First-principles data

Calculations on the (100) surface of BiTi2 (No. 139) (10.2 Å film) with LDA yield a work function of 4.23 eV. With PBEsol, we obtain for Sr4AlIn3 (Pm) (remark: doubtful: the cell and its end members may not have kept one structure) an energy of mixing from SrAl and SrIn in the R-3m structure of 24.20 meV/atom. With r²SCAN, we obtain for Cr on the Sc site in YScO3 (yttrium orthoscandate) (No. 62) (1 in 8) a net spin moment of the cell of 3 μB and a largest spin moment on one atom of 2.560 μB. With r²SCAN, we obtain for the (100) surface of CaRh2GaGe (P4/nmm) (4.1 Å film) a density of states within about 0.2 eV of the Fermi level of 0.497 states/eV per atom. With GW (G0W0@r²SCAN), we obtain for SnPb7Se8 (No. 2) a calculated widest gap near the Fermi level of 0.527 eV and a calculated gap between filled and empty levels of 0.527 eV. Calculations on Se on the As site in Bi4As2S3 (No. 164) (1 in 8) with SG4 (remark: doubtful: it includes the strain energy of another functional's geometry) yield a substitution energy of -0.44 eV. Calculations on the (001) surface of SrCuBiS3 (P21/m) (8.4 Å film) with MACE-MPA-0+D3(BJ) (machine-learned potential) yield a surface energy of 0.51 J/m2. Calculations on HgCdMg2TeSe3 (No. 1) with PBEsol yield a longitudinal speed of sound in a polycrystal of 3.524 km/s, a transverse speed of sound in a polycrystal of 1.645 km/s and an elastic Debye temperature of 179.8 K. With r²SCAN+D3(BJ), we obtain for P on the S site (2-fold site) in a sheet of Sn2S3 (ditin trisulfide) (1 in 18) a calculated widest gap near the Fermi level of 0.632 eV and a calculated gap between filled and empty levels of 0.000 eV. With HSE06, we obtain for a neutral C vacancy (site 1 of 4) in Hf6NbC7 (R-3m) (42-atom cell) a density of states within about 0.4 eV of the Fermi level of 0.144 states/eV per atom. Calculations on Hf2Si (dihafnium silicide) (No. 140) with mBEEF yield a density of states within about 0.4 eV of the Fermi level of 0.454 states/eV per atom. Calculations on the (100) surface of Ge2Te2S (No. 36) (5.8 Å film) with r²SCAN (remark: doubtful: it includes the strain energy of another functional's geometry) yield a surface energy of 0.27 J/m2.